rhombohedral B2LiO6Ta (space group R-3) / HSE06 / static ε_r 29
NaICl4 (space group I4/mcm) / r2SCAN / static ε_r 13
orthorhombic CuLuPbS3 (space group Cmcm) / r2SCAN+rVV10 / static ε_r 72
cubic OsTeZr (space group F-43m) / r2SCAN / static ε_r 27
CaMgZr2N4 (space group R3m) / r2SCAN / static ε_r 38
tetragonal BiGa2Se4 (space group P4/nnc) / r2SCAN+rVV10 / static ε_r 16
tetragonal BaMg2Sb2 (space group I4/mmm) / r2SCAN / static ε_r 27
double perovskite Ba2O6SbY (space group Fm-3m) / r2SCAN+rVV10 / static ε_r 21; vs experiment: static permittivity = 25 (cubic)